{"formula": "MoOF adsorbed on Mo(321)", "xc": "rev-vdW-DF2", "remark": "this method missed its lab check on binding energies", "Gibbs adsorption energy within the harmonic approximation at 200 °C and 10 Pa [eV]": -4.98, "Gibbs adsorption energy within the harmonic approximation at 300 °C and 10 Pa [eV]": -4.68, "Gibbs adsorption energy within the harmonic approximation at 400 °C and 10 Pa [eV]": -4.39}
{"formula": "Ru(EtCp)(dmpd) adsorbed on Ru(10-15)", "case": "dmpd: 2,4-dimethylpentadienyl", "xc": "r2SCAN+rVV10//rev-vdW-DF2", "remark": "the same calculation in rev-vdW-DF2 missed its lab check on binding energies", "Gibbs adsorption energy within the harmonic approximation at 200 °C and 10 Pa [eV]": -3.40, "Gibbs adsorption energy within the harmonic approximation at 300 °C and 10 Pa [eV]": -3.12, "Gibbs adsorption energy within the harmonic approximation at 400 °C and 10 Pa [eV]": -2.84}